Simulation summary

reduced-density amorphous InGaZnO4 (ρ = 5.53 g cm⁻³), O atom (bonded to 1 In, 1 Ga and 2 Zn at 1.85 to 2.55 Å), quenched structure 1, no defects by HSE06 on r2SCAN geometries (remark: such values missed their lab check; a learned potential made the glass; the sign means little, as η is near 1) → ¹⁷O QCC (C_Q) 2.04 MHz